Simulation summary

When the strontium molybdenum tungsten sulfide Sr2MoW3S12 in C2 is calculated with GGA-PBEsol, the enthalpy of mixing ΔH_mix from the C2/m end members SrW2S6 and SrMo2S6 is -0.774 meV/atom.